First-principles data

r²SCAN predicts that Br4Cl4Cu2In3Tl (Amm2, orthorhombic) (remark: doubtful: it includes the strain energy of another functional's geometry) has a formation energy from the elements of -0.81 eV per atom.
WC predicts that the (010) surface of Mg3SeTe2 (Cc, monoclinic) (thickness t = 6.7 Å) has an ionization potential (IP) of 5.45 eV.
GGA-PBEsol predicts that Co2FePt3 (Cm, monoclinic) has a magnetic moment per atom of 1.21 μB/atom.
r2SCAN+rVV10+SOC gives CsS3Sn (P-1, triclinic) a calculated E_g^dir of 2.238 eV. In experiments on it, the band gap is 2.44 eV (triclinic).
SOGGA predicts that the (100) surface of SrAuP (Immm) (6.4 Å film) has a calculated bandgap energy of 0.00 eV.
GGA-PBEsol gives Co3Mn4Rh (I4/mmm, tetragonal) a formation energy from the elements of 0.02 eV per atom.
LDA gives the (11-20) surface of SSb2Sc3 (P-3m1, trigonal) (thickness t = 5.9 Å) a calculated bandgap energy of 0.00 eV.
PBEsol+D3 gives the (11-20) surface of BaLaNO (R3m, rhombohedral) (thickness t = 11.3 Å) an ionization potential (IP) of 2.23 eV.
r²SCAN predicts that Mn2O6Pb (P-31m, trigonal) (remark: not the ground state) has an elastic stiffness coefficient c44 of 83.92 GPa, a largest local spin magnetic moment μ_spin of 2.589 μ_B, a Poisson's ratio (Voigt–Reuss–Hill average) of 0.292, a longitudinal sound speed in the polycrystalline material of 6.554 km s⁻¹, a polycrystalline transverse sound velocity of 3.553 km s⁻¹ and a Debye temperature from elastic constants of 535.7 K.
HSE06 gives In4Mo2Sc (I4/mmm, tetragonal) a calculated bandgap energy of 0.00 eV.
GGA-PBEsol gives the neutral Al vacancy in AlY2Zn (Fm-3m, cubic) (32-atom cell, μ_i = μ_i(pure element)) a formation enthalpy of 1.77 eV.
GGA-PBEsol predicts that N-site C (site 1 of 2) in N3OTi8 (C2/m, monoclinic) (1/9 substitution) has a DOS near E_F (about ±0.4 eV) of 0.764 states/eV per atom.
rVV10 gives a sheet of TlNbOBr4 (C2) (1 layer) an electron effective mass m* of 0.59 mₑ.
HSE06 gives ErNiAl (P-62m) a magnetic moment per atom of 1.05 μB/atom. In the lab, it shows a saturation moment per atom of 2.47 μB (Fe2P type, extrapolated from fields up to 20 kOe).
r²SCAN gives the (11-20) surface of P4Sn3 (R-3m, rhombohedral) (thickness t = 8.2 Å) a surface energy σ of 0.50 J/m^2.
GGA-PBEsol predicts that AlGa2InO6 (C2/c, monoclinic) (remark: doubtful) has a hole eff. mass (directional harmonic avg.) of 2.114 mₑ.
GGA-PBEsol predicts that Co7Ni3Pd4 (P3m1, trigonal) has a cell parameter a of 2.573 Å and a length of lattice vector c of 28.79 Å.
HSE06 predicts that Sn substituting for Bi in Cu2BiO4 (C2/c) (1 in 4) has a DOS near E_F (about ±0.4 eV) of 0.104 states/eV per atom, a degree of spin polarisation around E_F of 73.92 %, a total spin magnetic moment of the cell of 5 μ_B and a largest local spin magnetic moment μ_spin of 0.700 μ_B.
PET-OMAD-S (machine-learned potential) gives neutral interstitial C in Ga2NiRhSr (I-4m2, tetragonal) (25-atom cell, μ_i = μ_i(pure element)) a formation enthalpy of 2.03 eV.
MS-PBEl predicts that the (100) surface of Ag2Al (P4/nmm, tetragonal) (thickness t = 8.6 Å) has a DOS near E_F (about ±0.2 eV) of 0.336 states/eV per atom.
HSE06 predicts that Ba substituting for Sr in tetragonal SrTiO3 (I4/mcm) (1 in 8) (remark: doubtful: it includes the strain energy of another functional's geometry) has an energy of substitution of 0.29 eV.
GGA-PBEsol gives Er-site Ta in ErPt2 Laves phase (1/8 substitution) (remark: not the ground state; doubtful) an energy of substitution of 3.11 eV.
PET-OMat-S (machine-learned potential) predicts that ordered GaP0.6Sb0.4 (Imm2, orthorhombic) has a K_0 of 59 GPa.
r2SCAN+rVV10 gives a two-dimensional (2D) nanosheet of ordered W0.75Mo0.25S2 (Pm, monoclinic) (1 monolayer) an ionization potential (IP) of 6.00 eV.
r²SCAN predicts that BaBrClH (Pm, monoclinic) has a crystallographic density D_x of 3.887 g cm⁻³, an average nearest-neighbor distance of 2.510 Å, a cell parameter a of 5.324 Å, a lattice constant b of 5.373 Å, a length of lattice vector c of 7.577 Å and a ∠(a, c) of the conventional cell of 90.77 °.
HSE06+D3(BJ) predicts that RbKBrI (P4/mmm) has a calculated bandgap energy of 5.12 eV.
GGA-PBEsol predicts that AgAu3Hg4S3Se (P1, triclinic) has an average distance d_avg from Se to the 3 nearest atoms of 2.476 Å.
GGA-PBEsol gives Sc-site vanadium (14-fold site) in OSc4 (C2/c, monoclinic) (1/24 substitution) a DOS near E_F (about ±0.4 eV) of 1.263 states/eV per atom, a degree of spin polarisation around E_F of -4.09 %, a total spin magnetic moment of the cell of 3.743 μ_B and a largest local spin magnetic moment μ_spin of 0.136 μ_B.
HSE06 predicts that Cd-site Zn in Cd2HgMgTe4 (Amm2, orthorhombic) (1/8 substitution) has a calculated maximum gap around the Fermi energy of 1.204 eV and a calculated E_gap (HOMO-LUMO) of 1.204 eV.
GGA-PBEsol predicts that the (100) surface of CuMnBiSe3 (P21/m) (15.1 Å film) (remark: not the ground state) has a magnetic moment per atom of 0.83 μB/atom.
rVV10 predicts that the neutral Se vacancy (site 3 of 7) in SSe7TaW3 (Cm, monoclinic) (24-atom cell, μ_i = μ_i(pure element)) has a formation enthalpy of 2.33 eV.
r²SCAN gives the neutral Cl vacancy in Cl6HgMnRb2 (R-3, rhombohedral) (30-atom cell, μ_i = μ_i(pure element)) (remark: not the ground state) a formation enthalpy of 2.10 eV.